Compound	Case	Method	Remark	Result
the gas-phase reaction TiCl4 + H2O → TiCl3(OH) + HCl	-	PBE0-D3(BJ)	not checked against measurements	ΔH_298K for the reaction 13.2 kJ mol⁻¹; ΔS_rxn at 298 K and 1 bar 28 J/(mol K)
gas-phase reaction MoOF4 + B(OH)(OSiH3)2 → MoO(OB(OSiH3)2)F3 + HF	second reactant: a molecular model of boron's hydroxyl; surface modeled: silica	PW6B95-D3(BJ)//ωB97X-D3(BJ)	not checked against measurements; the new group bends back onto the metal, which a surface may not allow	298 K reaction enthalpy 3.9 kJ mol⁻¹
CuI + SiH2Cl2 → CuH(SiHCl2)I (gas phase, oxidative addition)	-	PW6B95-D3(BJ)//ωB97X-D3(BJ)	the same calculation in ωB97M-V missed its lab check on transition metals' reaction enthalpies; a species has a lower, rearranged form; a species is a high-lying triplet, not what would really form	298 K reaction enthalpy 183.9 kJ mol⁻¹
the gas-phase ligand exchange GaF3 + BCl3 → GaClF2 + BCl2F	-	PBE0-D3(BJ)//ωB97X-D3(BJ)	not checked against measurements	298 K reaction enthalpy -93.6 kJ mol⁻¹
gas-phase reaction AlH2I → AlI + H2	-	r²SCAN-D4//PBE0-D3(BJ)	not checked against measurements	ΔH_298K of reaction 79.2 kJ mol⁻¹
gas-phase reaction SiH3(NMe2) + NH3 → SiH2(NH2)(NMe2) + H2	-	ωB97M-V//PBE0-D3(BJ)	-	ΔH_298K for the reaction -54.4 kJ mol⁻¹; reaction Gibbs energy, Δ_rG, at T = 298 K and p = 1 bar -46 kJ mol⁻¹; reaction Gibbs energy, Δ_rG, at T = 500 K and p = 1 bar -41 kJ mol⁻¹; reaction Gibbs energy, Δ_rG, at T = 700 K and p = 1 bar -37 kJ mol⁻¹
MoCl4 + H2 → MoH2Cl4 (gas phase, oxidative addition)	-	r²SCAN-D4//ωB97X-D3(BJ)	the same calculation in ωB97M-V missed its lab check on transition metals' reaction enthalpies	298 K reaction enthalpy 128.6 kJ mol⁻¹
gas-phase protolysis Ru(C2H5)Cp(CO)2 + HCOOH → Ru(HCOO)Cp(CO)2 + C2H6	-	PW6B95-D3(BJ)//ωB97X-D3(BJ)	the same calculation in ωB97M-V missed its lab check on transition metals' reaction enthalpies	298 K reaction enthalpy -57.0 kJ mol⁻¹
gas-phase reaction SiI2(CH3)2 → SiI(CH3)2 + I	-	PBE0-D3(BJ)	-	ΔH_298K of reaction 310.9 kJ mol⁻¹; ΔS_rxn (298 K, 1 bar) 145 J/(mol K)
the gas-phase oxidative addition Rh(MeCp) + HCl → RhH(MeCp)Cl	-	PW6B95-D3(BJ)//ωB97X-D3(BJ)	the same calculation in ωB97M-V missed its lab check on transition metals' reaction enthalpies	298 K reaction enthalpy -192.3 kJ mol⁻¹
gas-phase reaction GeMe3(NHEt) → GeMe3(NH2) + C2H4	-	CCSD(T)//PBE0-D3(BJ)	not checked against measurements	ΔH_298K for the reaction 62.3 kJ mol⁻¹
gas-phase reaction Zr(NEtMe)4 → ZrH(NEtMe)3 + MeN=CHMe	-	r²SCAN-D4//PBE0-D3(BJ)	not checked against measurements	ΔH_298K for the reaction 164.6 kJ mol⁻¹
gas-phase reaction SiH3(NsBu2) + NH3 → SiH3(NH2) + HNsBu2	-	r²SCAN-D4//PBE0-D3(BJ)	not checked against measurements	ΔH_298K for the reaction -6.4 kJ mol⁻¹
gas-phase reaction SiH3(vinyl) → SiH4 + C2H2	-	r²SCAN-D4//PBE0-D3(BJ)	not checked against measurements	ΔH_298K for the reaction 184.6 kJ mol⁻¹
gas-phase reaction YCp3 + HF → YCp2F + CpH	-	CCSD(T)//PBE0-D3(BJ)	not checked against measurements	ΔH_298K for the reaction -32.0 kJ mol⁻¹
reaction of SiH3N(CH3)2 with SiH4 to form Si2H6 and HN(CH3)2 in the gas phase	-	ωB97M-V//ωB97X-D3(BJ)	not checked against measurements	298 K reaction enthalpy 53.2 kJ mol⁻¹; ΔG_rxn (100 °C, 1 bar) 48.2 kJ mol⁻¹; ΔG_rxn (200 °C, 1 bar) 46.6 kJ mol⁻¹; ΔG_rxn (300 °C, 1 bar) 45.0 kJ mol⁻¹; ΔG_rxn (400 °C, 1 bar) 43.3 kJ mol⁻¹